Relaxed structures from a DFT study of Si on Hf's site in a stack of monoclinic HfO2(001) between TaC(001) electrodes

They can include metastable forms and reference structures, such as a clean host or a free molecule. Learned potentials proposed many of the starting structures, and made any amorphous part.

A periodic cell (C65Hf59O120SiTa65), relaxed in r2SCAN:
310
Lattice="11.465 0 0 0.1213 11.555 0 0.0955 0.932 28.1631" pbc="T T T"
Ta 11.38 0.446 0.041
C 10.902 2.676 0.041
C 3.856 3.517 0.014
C 8.332 4.469 0.006
C 1.237 5.33 0.019
Ta 5.179 8.527 0.042
Ta 9.79 9.347 0.018
C 9.175 0.027 0.077
Ta 4.254 1.308 0.086
Ta 8.806 2.296 0.101
Ta 1.615 3.109 0.101
Ta 6.108 3.92 0.092
Ta 3.397 5.672 0.056
Ta 7.967 6.619 0.064
Ta 0.881 7.539 0.066
C 4.879 10.667 0.101
Ta 7.124 11.178 0.103
Ta 10.527 4.942 0.214
C 11.369 0.445 2.236
Ta 2.102 0.87 2.22
C 4.317 1.316 2.239
Ta 6.553 1.777 2.205
C 1.678 3.099 2.244
C 3.479 5.768 2.223
Ta 5.644 6.2 2.152
C 7.887 6.671 2.223
C 0.861 7.553 2.234
Ta 3.055 7.998 2.223
C 5.283 8.443 2.212
Ta 7.515 8.884 2.184
C 9.702 9.338 2.224
Ta 0.435 9.794 2.236
C 2.654 10.213 2.221
C 8.739 2.223 2.268
Ta 10.917 2.62 2.267
Ta 3.906 3.539 2.252
C 6.093 3.989 2.254
Ta 8.258 4.467 2.279
C 10.522 4.896 2.261
Ta 1.324 5.334 2.278
Ta 10.119 7.164 2.253
Ta 4.856 10.655 2.272
C 7.079 11.103 2.257
Ta 9.309 11.522 2.262
Ta 3.494 5.772 4.441
C 5.687 6.206 4.44
C 3.066 7.979 4.429
C 0.452 9.773 4.443
Ta 11.38 0.455 4.473
C 2.114 0.876 4.457
Ta 4.336 1.307 4.452
C 6.527 1.764 4.465
Ta 8.726 2.218 4.478
C 10.947 2.657 4.505
Ta 1.665 3.098 4.455
C 3.893 3.535 4.456
Ta 6.111 3.989 4.454
C 8.318 4.435 4.458
Ta 10.528 4.881 4.465
C 1.268 5.317 4.473
Ta 7.886 6.661 4.463
C 10.11 7.104 4.481
Ta 0.863 7.531 4.482
Ta 5.28 8.429 4.463
C 7.496 8.875 4.483
Ta 9.715 9.32 4.486
Ta 2.641 10.194 4.477
C 4.861 10.649 4.462
Ta 7.078 11.101 4.477
C 9.286 11.556 4.468
Ta 8.325 4.454 6.647
Ta 3.115 7.947 6.634
Ta 0.427 9.772 6.649
C 11.384 0.432 6.699
Ta 2.137 0.909 6.693
C 4.321 1.307 6.673
Ta 6.505 1.758 6.726
C 8.739 2.209 6.68
C 1.69 3.092 6.704
Ta 3.862 3.535 6.657
C 6.096 3.981 6.662
C 10.523 4.882 6.701
Ta 1.27 5.281 6.679
C 3.483 5.749 6.681
Ta 5.714 6.206 6.72
C 7.896 6.646 6.663
Ta 10.049 7.116 6.733
C 0.851 7.53 6.681
C 5.291 8.42 6.67
Ta 7.496 8.855 6.73
C 9.701 9.327 6.665
C 2.663 10.193 6.683
Ta 4.902 10.634 6.652
C 7.086 11.092 6.687
Ta 9.29 11.528 6.676
Ta 10.964 2.652 6.784
Ta 4.282 1.216 8.848
Ta 8.723 2.217 8.824
Ta 6.062 3.889 8.818
C 8.303 4.403 8.849
Ta 7.865 6.49 8.835
Ta 0.893 7.519 8.822
Ta 5.229 8.484 8.843
Ta 9.825 9.431 8.785
Ta 2.642 10.089 8.773
Ta 7.093 11.165 8.836
Ta 11.451 0.443 8.854
C 2.176 0.872 8.943
Ta 1.719 3.143 8.909
C 3.874 3.521 8.858
Ta 10.535 4.872 8.862
Ta 3.447 5.772 8.875
C 3.055 7.932 8.857
C 0.483 9.769 8.881
C 4.862 10.607 8.933
C 9.324 11.565 8.903
C 6.507 1.745 8.974
C 1.264 5.316 8.968
C 5.678 6.143 8.952
C 10.024 7.076 9.013
C 10.918 2.653 9.162
C 7.564 8.952 9.209
O 7.828 6.327 10.94
O 0.268 7.679 10.884
O 5.43 8.155 10.867
O 4.431 1.381 10.951
O 8.412 2.318 10.992
O 3.715 5.613 11.026
Si 7.949 9.546 10.974
O 9.661 9.706 11.021
O 0.927 11.687 10.994
O 1.736 2.965 11.121
O 6.033 3.9 11.144
Hf 5.777 6.053 11.138
O 7.212 11.008 11.123
Hf 6.402 1.903 11.204
O 2.838 9.008 11.218
O 10.361 5.029 11.267
Hf 9.764 6.931 11.299
Hf 10.184 3 11.385
Hf 2.553 1.064 11.636
Hf 10.953 10.926 12.042
Hf 2.653 4.41 12.244
O 8.028 8.486 12.239
Hf 1.55 8.035 12.264
Hf 4.55 9.159 12.318
O 10.364 1.265 12.456
O 3.633 10.993 12.639
O 1.706 6.103 12.763
O 3.258 2.531 13.184
O 5.426 7.18 13.161
O 0.756 9.693 13.183
O 9.181 3.226 13.439
O 1.489 0.691 13.507
O 6.034 1.608 13.483
O 10.966 7.386 13.45
O 6.151 9.783 13.552
O 4.145 4.866 13.665
O 1.06 3.951 13.779
O 8.243 6.226 13.777
O 3.24 8.52 13.806
O 10.125 10.865 13.938
Hf 7.246 7.954 14.063
Hf 9.508 1.355 14.348
Hf 4.923 3.135 14.396
Hf 0.416 5.818 14.435
Hf 2.495 10.616 14.352
Hf 6.235 11.403 14.732
Hf 1.681 2.303 14.76
Hf 8.494 4.566 14.784
Hf 4.13 6.719 14.783
Hf 10.813 9.105 14.807
O 6.54 4.129 15.127
O 8.813 8.752 15.137
O 11.163 1.88 15.209
O 4.27 11.186 15.198
O 2.072 6.428 15.291
O 8.143 11.868 15.497
O 10.449 4.854 15.649
O 5.985 7.174 15.726
O 1.293 9.481 15.747
O 3.551 2.581 15.78
O 8.876 2.681 16.04
O 11.257 7.303 16.095
O 2.061 11.962 16.06
O 4.338 5.116 16.242
O 6.577 9.809 16.16
O 5.759 1.196 16.392
O 3.665 7.968 16.505
O 1.288 3.381 16.578
O 8.2 5.564 16.644
O 10.479 10.187 16.583
Hf 3.81 0.654 17.018
Hf 10.743 2.981 16.996
Hf 1.686 7.614 17.017
Hf 8.471 9.848 16.961
Hf 6.204 5.287 17.069
Hf 7.53 1.67 17.304
Hf 9.927 6.303 17.415
Hf 5.372 8.614 17.383
Hf 0.77 10.89 17.393
Hf 3.025 4.029 17.457
O 11.183 1.141 17.749
O 6.662 3.472 17.83
O 8.947 8.061 17.786
O 4.438 10.425 17.816
O 2.144 5.847 17.897
O 8.549 11.544 18.233
O 10.819 4.612 18.348
O 3.873 2.292 18.362
O 6.246 6.904 18.403
O 1.698 9.219 18.388
O 9.26 2.547 18.628
O 2.453 11.766 18.622
O 11.595 7.169 18.731
O 7.051 9.447 18.685
O 4.746 4.812 18.823
O 6.462 1.302 19.141
O 1.948 3.686 19.248
O 4.278 8.258 19.204
O 11.224 10.59 19.243
O 8.881 5.975 19.297
Hf 10.111 0.817 19.563
Hf 3.345 10.07 19.619
Hf 5.619 3.112 19.676
Hf 1.058 5.498 19.671
Hf 7.921 7.774 19.668
Hf 2.379 1.832 19.98
Hf 9.347 4.15 20.012
Hf 7.084 11.084 20.012
Hf 4.798 6.511 20.1
Hf 0.17 8.791 20.098
O 0.368 1.538 20.365
O 9.634 8.559 20.384
O 5.091 10.746 20.432
O 7.365 3.72 20.523
O 2.812 6.105 20.527
O 4.262 2.117 20.932
O 8.956 11.34 20.884
O 11.224 4.423 20.971
O 6.683 6.717 21.062
O 2.076 9.06 21.05
O 9.578 2.246 21.229
O 2.784 11.526 21.196
O 7.344 9.219 21.293
O 0.559 6.866 21.377
O 5.16 4.506 21.541
O 2.005 2.831 21.834
O 4.398 7.636 21.83
O 6.715 12.219 21.861
O 9.023 4.99 21.953
O 11.244 9.769 21.974
Hf 11.458 2.503 22.243
Hf 4.704 11.83 22.198
Hf 2.454 7.203 22.317
Hf 9.193 9.515 22.273
Hf 7.074 4.764 22.369
Hf 8.305 1.452 22.606
Hf 3.67 3.496 22.624
Hf 10.794 5.742 22.703
Hf 1.547 10.555 22.671
O 9.647 7.5 22.799
Hf 6.141 8.17 22.766
O 3.112 5.442 23.142
O 0.594 12.311 23.085
O 5.293 10.106 23.186
O 4.529 1.882 23.522
O 7.253 3.057 23.467
O 9.143 11.309 23.461
O 0.217 4.06 23.561
O 6.93 6.356 23.703
O 2.419 8.852 23.725
O 3.228 11.431 23.702
O 9.936 2.164 23.843
O 7.838 9.01 23.899
O 1.024 6.68 24.05
O 4.958 7.917 24.422
O 2.776 3.34 24.536
O 9.802 5.391 24.601
Hf 8.796 7.13 24.639
O 0.58 10.356 24.592
Hf 4.064 9.773 24.803
Hf 10.686 11.817 24.81
Hf 2.238 5.241 25.029
Hf 3.238 1.457 25.185
Hf 0.684 8.451 25.156
O 10.302 8.158 25.299
Hf 10.611 3.55 25.403
Hf 6.774 2.696 25.938
Hf 5.673 6.668 25.885
Hf 7.618 10.132 25.894
O 11.367 1.654 25.991
O 6.2 4.744 26.002
O 3.6 6.313 26.003
O 7.241 12.139 25.955
O 4.763 2.113 26.133
O 8.763 3.135 26.127
O 0.898 4.353 26.134
O 7.562 7.721 26.115
O 5.584 9.768 26.091
O 9.626 10.631 26.061
O 3.121 11.165 26.089
C 2.216 1.834 28.012
C 6.649 2.702 28.138
C 5.735 7.102 28.072
C 3.176 8.928 28.082
C 7.605 9.87 28.101
C 0.555 10.724 28.1
C 10.197 8.049 28.158
Ta 2.725 11.169 28.16

A periodic cell (C65Hf59O120SiTa65), relaxed in r2SCAN:
310
Lattice="11.465 0 0 0.1213 11.555 0 0.0955 0.932 28.1631" pbc="T T T"
Ta 11.361 0.435 0.036
C 10.878 2.67 0.019
C 3.833 3.505 0
C 1.215 5.318 0.004
Ta 3.374 5.667 0.039
Ta 5.162 8.524 0.026
Ta 9.769 9.334 0.014
C 9.152 0.019 0.071
Ta 4.229 1.297 0.073
Ta 8.784 2.289 0.085
Ta 1.592 3.105 0.087
Ta 6.091 3.898 0.077
Ta 7.945 6.606 0.05
Ta 0.854 7.527 0.052
C 4.858 10.658 0.086
Ta 7.104 11.17 0.092
Ta 10.501 4.931 0.196
Ta 5.619 6.187 2.134
C 11.345 0.436 2.231
Ta 2.069 0.874 2.202
C 4.289 1.311 2.227
Ta 6.526 1.778 2.191
C 1.653 3.09 2.237
Ta 3.876 3.535 2.237
C 6.064 3.983 2.24
C 10.497 4.884 2.244
C 3.45 5.757 2.205
C 7.862 6.66 2.197
Ta 10.1 7.147 2.232
C 0.834 7.543 2.221
Ta 3.025 7.979 2.205
C 5.253 8.436 2.183
Ta 7.489 8.87 2.183
C 9.677 9.332 2.211
Ta 0.418 9.792 2.228
C 2.625 10.206 2.201
C 7.052 11.097 2.233
C 8.714 2.216 2.256
Ta 10.895 2.611 2.251
Ta 8.232 4.453 2.258
Ta 1.295 5.318 2.261
Ta 4.81 10.649 2.254
Ta 9.288 11.527 2.251
C 2.082 0.872 4.45
Ta 4.303 1.313 4.445
C 3.861 3.531 4.447
Ta 6.069 3.983 4.442
Ta 10.508 4.874 4.447
Ta 3.452 5.755 4.42
C 5.654 6.201 4.416
Ta 7.863 6.65 4.413
C 3.034 7.972 4.414
Ta 5.255 8.413 4.413
C 7.461 8.873 4.409
C 0.414 9.765 4.432
C 4.83 10.647 4.437
Ta 11.35 0.444 4.454
C 6.499 1.759 4.451
Ta 8.695 2.206 4.469
C 10.916 2.651 4.496
Ta 1.643 3.085 4.453
C 8.287 4.429 4.45
C 1.238 5.31 4.463
C 10.077 7.098 4.458
Ta 0.821 7.527 4.465
Ta 9.673 9.313 4.457
Ta 2.613 10.202 4.458
Ta 7.042 11.106 4.451
C 9.254 11.544 4.459
C 6.064 3.976 6.643
C 7.859 6.637 6.628
Ta 3.083 7.954 6.612
C 5.246 8.41 6.624
Ta 7.407 8.863 6.614
Ta 0.432 9.773 6.627
Ta 4.824 10.632 6.624
C 11.344 0.427 6.707
Ta 2.084 0.877 6.7
C 4.284 1.31 6.664
Ta 6.487 1.781 6.715
C 8.703 2.208 6.672
C 1.655 3.085 6.702
Ta 3.838 3.539 6.658
Ta 8.295 4.409 6.656
C 10.491 4.86 6.676
Ta 1.232 5.293 6.679
C 3.441 5.747 6.672
Ta 5.682 6.182 6.701
Ta 10.022 7.054 6.701
C 0.811 7.532 6.661
C 9.658 9.321 6.663
C 2.627 10.19 6.664
C 7.039 11.094 6.665
Ta 9.267 11.579 6.666
Ta 10.909 2.649 6.783
Ta 9.626 9.38 8.72
Ta 4.258 1.236 8.831
Ta 8.677 2.178 8.829
Ta 6.031 3.956 8.802
C 8.264 4.437 8.847
Ta 10.506 4.872 8.849
Ta 7.869 6.624 8.796
Ta 0.804 7.557 8.786
C 3.001 7.936 8.822
Ta 5.278 8.479 8.801
C 7.463 8.895 8.841
C 0.414 9.756 8.837
Ta 2.639 10.089 8.758
Ta 7.041 11.058 8.822
Ta 11.405 0.353 8.881
Ta 1.687 3.124 8.897
C 3.844 3.532 8.858
Ta 3.368 5.788 8.876
C 5.66 6.175 8.916
C 4.82 10.604 8.911
C 9.259 11.51 8.948
C 2.134 0.871 8.951
C 6.47 1.756 8.953
C 1.232 5.32 8.982
C 10.024 7.093 8.97
C 10.87 2.634 9.145
O 5.435 8.18 10.838
O 4.388 1.447 10.942
O 0.156 7.966 10.932
O 8.41 2.318 10.984
O 3.712 5.689 11.01
O 7.837 6.671 11.036
O 6.934 11.284 11.027
O 0.918 11.614 11.004
Hf 6.366 1.969 11.136
O 1.668 2.951 11.123
O 6.046 3.992 11.119
Hf 5.797 6.1 11.056
O 10.375 4.988 11.188
Hf 9.847 6.881 11.161
O 2.887 8.99 11.208
Hf 10.194 2.961 11.37
Hf 2.531 1.075 11.616
O 9.189 9.89 11.852
Hf 2.615 4.436 12.179
Hf 1.559 8.038 12.245
Si 7.79 10.636 12.219
Hf 10.998 10.938 12.201
Hf 4.559 9.168 12.272
O 10.449 1.288 12.499
O 3.718 11 12.624
O 1.594 6.089 12.666
O 3.223 2.632 13.175
O 0.842 9.67 13.23
O 6.698 9.757 13.169
O 5.472 7.407 13.297
O 8.022 11.864 13.27
O 9.191 3.272 13.431
O 1.549 0.673 13.493
O 11 7.404 13.504
O 4.111 5.016 13.587
O 5.83 1.749 13.655
O 1.071 3.975 13.787
O 3.246 8.529 13.791
O 8.213 6.342 13.924
O 10.459 10.981 14.202
Hf 9.446 1.34 14.349
Hf 4.831 3.312 14.444
Hf 0.414 5.819 14.439
Hf 7.177 7.952 14.408
Hf 2.571 10.605 14.359
Hf 1.666 2.301 14.743
Hf 6.391 11.601 14.738
Hf 8.506 4.573 14.796
Hf 4.106 6.746 14.787
Hf 10.917 9.086 14.869
O 6.556 4.181 15.134
O 8.907 8.835 15.085
O 4.41 11.105 15.147
O 11.176 1.937 15.189
O 2.085 6.455 15.252
O 10.454 4.861 15.666
O 3.551 2.518 15.792
O 5.991 7.058 15.818
O 1.378 9.458 15.795
O 8.229 11.788 15.796
O 8.861 2.672 16.026
O 6.624 9.577 15.959
O 2.128 11.915 16.042
O 11.293 7.276 16.131
O 4.343 5 16.173
O 5.843 1.108 16.456
O 3.7 7.916 16.531
O 1.304 3.361 16.588
O 8.214 5.498 16.709
O 10.541 10.043 16.736
Hf 3.869 0.607 16.986
Hf 10.766 2.947 16.971
Hf 1.706 7.587 17.045
Hf 8.512 9.859 16.957
Hf 6.212 5.219 17.086
Hf 7.623 1.629 17.408
Hf 9.952 6.268 17.433
Hf 5.402 8.576 17.419
Hf 0.824 10.863 17.418
Hf 3.04 3.969 17.463
O 11.191 1.097 17.735
O 8.913 8.003 17.745
O 6.666 3.413 17.834
O 4.481 10.378 17.8
O 2.166 5.801 17.879
O 3.914 2.239 18.36
O 10.842 4.57 18.36
O 6.269 6.861 18.43
O 1.736 9.176 18.417
O 8.61 11.478 18.359
O 9.28 2.508 18.628
O 7.056 9.445 18.633
O 2.502 11.73 18.61
O 0.16 7.138 18.74
O 4.76 4.782 18.799
O 6.511 1.277 19.195
O 4.31 8.229 19.22
O 1.991 3.652 19.259
O 8.938 5.967 19.336
O 11.328 10.595 19.313
Hf 10.155 0.777 19.591
Hf 7.946 7.747 19.65
Hf 3.376 10.041 19.628
Hf 5.638 3.084 19.679
Hf 1.086 5.462 19.67
Hf 2.414 1.793 19.983
Hf 9.381 4.121 20.02
Hf 7.132 11.046 20.044
Hf 4.829 6.469 20.111
Hf 0.202 8.758 20.112
O 0.405 1.545 20.357
O 9.655 8.572 20.352
O 5.12 10.728 20.425
O 7.388 3.717 20.503
O 2.832 6.08 20.52
O 4.291 2.091 20.939
O 9.002 11.324 20.947
O 11.258 4.4 20.979
O 6.714 6.695 21.065
O 2.111 9.037 21.064
O 9.606 2.223 21.229
O 2.806 11.5 21.191
O 7.365 9.195 21.27
O 0.581 6.844 21.376
O 5.178 4.49 21.519
O 2.035 2.798 21.842
O 4.419 7.601 21.828
O 6.743 12.177 21.884
O 9.053 4.937 21.964
O 11.268 9.704 22.005
Hf 11.486 2.487 22.247
Hf 4.73 11.805 22.198
Hf 2.475 7.178 22.317
Hf 9.217 9.486 22.277
Hf 7.1 4.739 22.362
Hf 8.34 1.413 22.616
Hf 3.696 3.472 22.625
Hf 10.814 5.721 22.707
Hf 1.566 10.529 22.672
O 9.634 7.456 22.771
Hf 6.16 8.142 22.76
O 3.131 5.417 23.138
O 0.598 12.278 23.067
O 5.303 10.076 23.174
O 4.549 1.856 23.524
O 7.264 3.03 23.453
O 9.157 11.27 23.489
O 0.233 4.037 23.569
O 6.946 6.328 23.696
O 2.432 8.822 23.729
O 3.244 11.407 23.692
O 9.953 2.137 23.845
O 7.842 8.985 23.882
O 1.032 6.654 24.043
O 4.971 7.895 24.409
O 2.789 3.317 24.526
O 9.824 5.38 24.61
Hf 8.802 7.108 24.634
O 0.615 10.344 24.604
Hf 4.071 9.751 24.795
Hf 10.704 11.787 24.819
Hf 2.243 5.214 25.021
Hf 0.694 8.431 25.148
Hf 3.24 1.433 25.177
O 10.302 8.18 25.239
Hf 10.614 3.527 25.413
Hf 6.765 2.681 25.919
Hf 5.669 6.65 25.877
Hf 7.617 10.128 25.868
O 7.232 12.126 25.93
O 11.37 1.635 25.991
O 6.181 4.723 25.984
O 3.591 6.308 25.99
O 4.756 2.096 26.128
O 8.753 3.119 26.113
O 0.915 4.317 26.13
O 7.555 7.703 26.097
O 5.585 9.757 26.077
O 9.623 10.62 26.065
O 3.113 11.145 26.076
C 2.195 1.821 28.004
C 6.63 2.686 28.122
C 8.403 5.386 28.148
C 5.714 7.089 28.058
C 10.177 8.041 28.136
C 3.156 8.916 28.062
C 7.587 9.864 28.072
C 0.535 10.713 28.089
Ta 2.701 11.153 28.144

A periodic cell (C65Hf59O120SiTa65), relaxed in r2SCAN:
310
Lattice="11.465 0 0 0.1213 11.555 0 0.0955 0.932 28.1631" pbc="T T T"
Ta 11.428 0.402 0.006
C 10.942 2.629 0.022
Ta 3.443 5.632 0.013
Ta 8.023 6.574 0.028
Ta 0.924 7.486 0.03
Ta 5.238 8.492 0.005
Ta 4.311 1.252 0.059
Ta 8.848 2.246 0.074
Ta 1.67 3.061 0.064
Ta 6.149 3.867 0.052
C 4.929 10.623 0.071
Ta 7.167 11.136 0.077
C 9.342 11.54 0.051
Ta 10.578 4.885 0.179
Ta 5.693 6.14 2.114
C 11.423 0.387 2.205
Ta 2.151 0.821 2.176
C 4.367 1.266 2.214
Ta 6.596 1.735 2.179
C 8.788 2.17 2.242
Ta 10.973 2.543 2.247
C 1.731 3.042 2.206
Ta 3.971 3.484 2.214
C 6.142 3.94 2.23
Ta 8.291 4.415 2.24
C 10.576 4.837 2.22
Ta 1.391 5.271 2.234
C 3.533 5.713 2.184
C 7.94 6.615 2.181
Ta 10.172 7.122 2.216
C 0.913 7.498 2.198
Ta 3.115 7.948 2.184
C 5.335 8.39 2.168
Ta 7.556 8.82 2.154
C 9.752 9.287 2.19
Ta 0.495 9.753 2.201
C 2.705 10.16 2.183
Ta 4.894 10.608 2.245
C 7.131 11.053 2.224
Ta 9.368 11.466 2.231
Ta 11.444 0.386 4.436
C 2.172 0.816 4.425
Ta 4.397 1.245 4.423
C 6.586 1.704 4.447
Ta 8.764 2.154 4.448
Ta 1.746 3.045 4.418
C 3.95 3.474 4.425
Ta 6.16 3.921 4.437
C 8.379 4.374 4.442
Ta 10.59 4.819 4.418
C 1.322 5.256 4.423
Ta 3.54 5.718 4.406
C 5.745 6.151 4.405
Ta 7.949 6.593 4.402
C 10.163 7.041 4.407
Ta 0.899 7.467 4.428
C 3.126 7.922 4.392
Ta 5.361 8.38 4.396
C 7.549 8.821 4.404
Ta 9.74 9.261 4.447
C 0.504 9.707 4.413
Ta 2.721 10.131 4.438
C 4.92 10.591 4.432
Ta 7.117 11.054 4.442
C 9.335 11.495 4.443
C 10.998 2.598 4.456
Ta 3.976 3.484 6.643
C 6.16 3.912 6.645
Ta 8.341 4.361 6.644
Ta 1.371 5.185 6.614
C 3.549 5.688 6.639
C 7.953 6.579 6.647
Ta 10.096 7.05 6.593
C 0.909 7.469 6.611
Ta 3.207 7.888 6.584
C 5.352 8.353 6.628
Ta 7.519 8.808 6.638
Ta 0.512 9.781 6.604
Ta 4.929 10.566 6.625
C 11.441 0.366 6.667
Ta 2.169 0.844 6.665
C 4.385 1.242 6.655
Ta 6.601 1.708 6.718
C 8.8 2.14 6.685
Ta 11.003 2.522 6.677
C 1.76 3.02 6.654
C 10.583 4.797 6.662
Ta 5.769 6.126 6.702
C 9.76 9.262 6.659
C 2.72 10.123 6.657
C 7.138 11.031 6.687
Ta 9.362 11.473 6.656
Ta 0.85 7.438 8.649
Ta 10.599 4.807 8.749
Ta 9.792 9.258 8.749
Ta 4.326 1.168 8.825
C 3.95 3.462 8.82
Ta 6.153 3.885 8.816
Ta 3.437 5.72 8.83
Ta 8.053 6.581 8.842
C 10.167 6.995 8.823
C 3.111 7.869 8.772
Ta 5.392 8.412 8.832
C 0.523 9.653 8.843
Ta 2.704 9.974 8.762
Ta 0.039 0.366 8.851
C 2.239 0.811 8.895
Ta 8.862 2.102 8.858
Ta 1.762 3.091 8.858
C 8.391 4.372 8.868
C 1.31 5.266 8.936
C 5.755 6.103 8.923
C 7.579 8.811 8.893
C 4.914 10.536 8.918
Ta 7.165 11.01 8.884
C 9.371 11.467 8.903
C 6.577 1.687 8.959
C 11.004 2.577 9.024
O 5.374 8.121 10.84
O 4.462 1.369 10.922
O 0.931 11.823 10.92
O 8.444 2.271 10.961
O 1.861 3.014 11.013
O 3.708 5.606 10.969
O 7.818 6.435 11.014
O 6.093 3.922 11.121
Hf 5.737 6.048 11.101
O 7.079 11.227 11.109
Hf 6.416 1.869 11.21
O 10.835 8.054 11.161
O 2.602 8.922 11.17
Hf 2.594 1.133 11.62
O 9.599 10.693 11.644
Hf 9.81 3.36 11.809
Hf 1.08 8.121 12.094
Hf 2.538 4.498 12.209
Hf 9.277 7.164 12.155
Hf 4.364 9.1 12.249
Si 8.09 10.633 12.303
Hf 11.227 11.403 12.415
O 1.42 6.196 12.533
O 8.109 8.897 12.544
O 3.504 10.963 12.55
O 10.535 1.766 12.671
O 10.008 5.21 12.838
O 3.201 2.607 13.165
O 5.352 7.304 13.211
O 0.752 9.762 13.269
O 1.446 0.725 13.48
O 5.888 1.742 13.523
O 8.581 3.128 13.48
O 5.881 9.882 13.505
O 4.028 4.992 13.596
O 10.884 7.59 13.652
O 1.093 4.036 13.786
O 3.166 8.585 13.849
O 8.08 6.587 13.87
Hf 6.991 8.308 14.315
O 10.408 11.175 14.34
Hf 4.835 3.312 14.404
Hf 0.258 5.839 14.353
Hf 2.509 10.604 14.363
Hf 9.323 1.434 14.49
Hf 6.275 11.559 14.635
Hf 8.483 4.784 14.689
Hf 1.613 2.348 14.769
Hf 4.01 6.795 14.767
Hf 10.823 9.248 14.945
O 6.513 4.309 15.059
O 4.265 11.28 15.132
O 11.078 2.091 15.204
O 1.964 6.479 15.206
O 8.818 8.938 15.185
O 10.387 4.911 15.668
O 8.117 11.882 15.72
O 3.506 2.611 15.767
O 5.879 7.195 15.781
O 1.3 9.537 15.83
O 6.551 9.698 16.017
O 2.023 12.007 16.045
O 8.804 2.758 16.085
O 4.292 5.079 16.174
O 11.193 7.354 16.161
O 5.752 1.206 16.408
O 3.599 7.966 16.532
O 1.257 3.398 16.607
O 8.157 5.627 16.603
O 10.471 10.126 16.818
Hf 3.806 0.684 16.968
Hf 10.705 3.022 17.014
Hf 6.168 5.317 17.019
Hf 1.619 7.622 17.012
Hf 8.436 9.907 17.002
Hf 7.505 1.703 17.371
Hf 2.997 4.042 17.45
Hf 9.889 6.341 17.431
Hf 5.318 8.618 17.393
Hf 0.78 10.933 17.445
O 11.122 1.157 17.74
O 6.609 3.511 17.815
O 8.86 8.068 17.788
O 4.398 10.435 17.773
O 2.099 5.855 17.875
O 8.531 11.569 18.344
O 3.857 2.312 18.354
O 10.789 4.649 18.369
O 6.218 6.92 18.412
O 1.673 9.219 18.428
O 2.444 11.792 18.616
O 9.225 2.579 18.652
O 6.99 9.499 18.652
O 4.696 4.848 18.802
O 11.562 7.188 18.755
O 6.433 1.341 19.18
O 4.262 8.282 19.218
O 1.944 3.712 19.264
O 8.848 6 19.32
O 11.287 10.662 19.352
Hf 10.092 0.839 19.584
Hf 3.323 10.09 19.609
Hf 5.578 3.153 19.664
Hf 1.038 5.515 19.663
Hf 7.887 7.799 19.654
Hf 2.37 1.853 19.972
Hf 9.326 4.173 20.021
Hf 7.075 11.109 20.03
Hf 4.782 6.523 20.093
Hf 0.163 8.809 20.106
O 0.356 1.612 20.34
O 9.611 8.616 20.355
O 5.073 10.776 20.412
O 7.338 3.75 20.514
O 2.793 6.131 20.514
O 4.25 2.132 20.932
O 8.95 11.365 20.947
O 11.212 4.439 20.979
O 6.667 6.726 21.072
O 2.075 9.074 21.069
O 9.559 2.258 21.235
O 2.764 11.541 21.188
O 7.321 9.234 21.275
O 0.547 6.877 21.379
O 5.14 4.516 21.53
O 1.999 2.825 21.849
O 4.384 7.639 21.831
O 6.7 12.219 21.881
O 9.011 4.965 21.98
O 11.236 9.722 22.028
Hf 11.45 2.51 22.229
Hf 4.687 11.837 22.186
Hf 2.443 7.209 22.308
Hf 9.188 9.51 22.266
Hf 7.061 4.746 22.367
Hf 8.309 1.42 22.612
Hf 3.663 3.496 22.623
Hf 10.798 5.739 22.691
O 9.605 7.469 22.749
Hf 6.135 8.16 22.744
Hf 1.551 10.552 22.665
O 0.555 12.288 23.037
O 3.098 5.441 23.133
O 5.28 10.098 23.16
O 4.522 1.88 23.517
O 7.243 3.04 23.485
O 9.121 11.286 23.5
O 0.225 4.058 23.558
O 6.919 6.337 23.71
O 2.426 8.842 23.735
O 3.221 11.43 23.696
O 9.941 2.155 23.837
O 7.823 8.994 23.881
O 1.015 6.682 24.044
O 4.966 7.902 24.413
O 2.796 3.344 24.549
O 9.823 5.387 24.613
Hf 8.804 7.108 24.605
O 0.628 10.378 24.61
Hf 4.083 9.758 24.786
Hf 10.705 11.81 24.793
Hf 2.241 5.245 25.02
Hf 0.685 8.458 25.136
Hf 3.247 1.451 25.186
O 10.292 8.2 25.206
Hf 10.633 3.538 25.385
Hf 5.71 6.634 25.842
Hf 7.658 10.116 25.833
Hf 6.806 2.666 25.883
O 7.282 12.114 25.916
O 11.407 1.638 25.966
O 6.232 4.705 25.977
O 3.643 6.274 25.985
O 4.803 2.072 26.11
O 8.791 3.096 26.112
O 0.917 4.329 26.126
O 7.591 7.685 26.096
O 5.628 9.75 26.059
O 9.663 10.611 26.055
O 3.162 11.141 26.075
C 2.263 1.787 27.969
C 5.781 7.051 28.042
C 3.224 8.876 28.04
C 6.696 2.654 28.106
C 4 4.4 28.149
C 8.471 5.35 28.144
C 10.247 7.998 28.111
C 7.652 9.831 28.055
Ta 9.925 10.234 28.144
C 0.602 10.677 28.069
Ta 2.774 11.119 28.125
C 1.386 6.212 28.154
